{"compound": "Ag1 Ga2 Zr1", "space_group": "P4/mmm, tetragonal", "method": "MACE-MPA-0 (machine-learned potential)", "V/N [A^3/atom]": 18.0}
{"compound": "Bi7 O12 Sb1", "space_group": "P1, triclinic", "method": "r2SCAN", "V/N [A^3/atom]": 18.1}